DFT results

HSE predicts that Os on Ti's site in tetragonal SrTiO3 in I4/mcm (charge -1, spin 1/2, about C4h symmetry, nucleus: Os with 6 O at 1.99 to 2.02 Å, part of the defect and with the most spin) (remark: transition-metal guests' couplings missed their lab check; much of the isotropic part may be the PAW potential's error; the PAW potential made test molecules' isotropic parts too large; some of the distortion may be the host's own; the orbital term is left out, and may be large; the isotropic part lacks core polarization; in a test radical the isotropic part was over 25% off the all-electron value) has a smallest-magnitude principal value of the ¹⁸⁹Os hyperfine tensor of -293 MHz, a ¹⁸⁹Os A-tensor principal component (middle by magnitude) of -293 MHz and a ¹⁸⁹Os HFC tensor eigenvalue with the largest absolute value of -516 MHz.